Crystal, Space group, Theory, Remark, Direct absorption onset at α = 1 μm⁻¹ [eV], Theoretical absorption edge offset above Eg [eV], Direct absorption onset at α = 10 μm⁻¹ [eV], Optical absorption coefficient for vertical transitions at a wavelength of 589 nm [per μm], Maximum theoretical PV efficiency for a 0.5-micrometer-thick absorber (direct absorption only) [%]
monoclinic SrCd2Br6, No. 12, r2SCAN+rVV10 shifted to the HSE06 gap, -, 3.96, 0.05, 4.67, 0.00, 0.0
HoScO3, Pnma, r2SCAN shifted to the HSE06 gap, 4f levels left out, 6.50, 0.11, 6.74, 0.00, 0.0
tetragonal La2Hf2O5Se2, No. 139, r2SCAN shifted to the HSE06 gap, -, 3.23, 0.46, 4.29, 0.00, 2.2
monoclinic BiMgO2F, No. 11, r2SCAN shifted to the HSE06 gap, -, 4.97, 0.10, 5.09, 0.00, 0.0
monoclinic C11H16Cl3N3OV, No. 4, r2SCAN+rVV10 shifted to the HSE06 gap, -, 5.30, 1.16, 6.09, 0.00, 0.0
orthorhombic NH4Cu(HSeO3)2Cl, No. 62, r2SCAN shifted to the HSE06 gap, -, 4.06, 0.04, 4.25, 0.00, 0.0
monoclinic Na2CdPt2O6, No. 12, r2SCAN shifted to the HSE06 gap, -, 3.41, 0.27, 3.57, 0.00, 1.5
monoclinic Rb2KEuF6, No. 14, r2SCAN shifted to the HSE06 gap, -, 7.29, 1.98, 8.34, 0.00, 0.0
triclinic C6H11N3O6, No. 2, r2SCAN+rVV10 shifted to the HSE06 gap, -, 4.63, 0.13, 5.13, 0.00, 0.0
orthorhombic Sr2YFeO5, No. 36, r2SCAN+U shifted to the HSE06 gap, -, 4.39, 0.13, 4.70, 0.00, 0.0
rhombohedral CsTl2AsCl6, No. 148, r2SCAN+rVV10 shifted to the HSE06 gap, -, 4.41, 0.18, 4.44, 0.00, 0.0
triclinic C16H10S2, No. 2, r2SCAN+rVV10 shifted to the HSE06 gap, -, 3.76, 0.07, 3.93, 0.00, 0.4
orthorhombic KWO2F3, No. 74, r2SCAN shifted to the HSE06 gap, -, 6.00, 0.21, 6.09, 0.00, 0.0
monoclinic C12H10Cl3P, No. 15, r2SCAN+rVV10 shifted to the HSE06 gap, -, 4.60, 0.07, 4.64, 0.00, 0.0
CeAc(BO3)2, C2/c, r2SCAN+U shifted to the HSE06 gap, -, 4.42, 0.16, 7.94, 0.00, 0.0
rhombohedral KNaAl2H8, No. 166, r2SCAN shifted to the HSE06 gap, -, 6.37, 0.43, 6.57, 0.00, 0.0
monoclinic C13H14N2O4, No. 4, r2SCAN+rVV10 shifted to the HSE06 gap, -, 4.32, 0.03, 4.37, 0.00, 0.0
monoclinic C12H14N2, No. 4, r2SCAN+rVV10 shifted to the HSE06 gap, -, 5.04, 0.38, 5.33, 0.00, 0.0
orthorhombic TlNbV2O8, No. 62, r2SCAN shifted to the HSE06 gap, -, 3.76, 0.10, 4.09, 0.00, 0.4
tetragonal K3Zn2Cl2F5, No. 139, r2SCAN shifted to the HSE06 gap, -, 6.49, 0.45, 7.69, 0.00, 0.0
monoclinic LiPaTiO5, No. 15, r2SCAN shifted to the HSE06 gap + SOC, -, 5.13, 0.33, 5.56, 0.00, 0.0
triclinic C6H13NO3, No. 2, r2SCAN+rVV10 shifted to the HSE06 gap, -, 6.94, 0.43, 7.48, 0.00, 0.0
Sc2S2BrCl, Pmm2, r2SCAN+rVV10 shifted to the HSE06 gap, -, 3.40, 0.34, 3.71, 0.00, 1.6
orthorhombic RaTa6O16, No. 38, r2SCAN shifted to the HSE06 gap, -, 4.52, 0.85, 4.75, 0.00, 0.0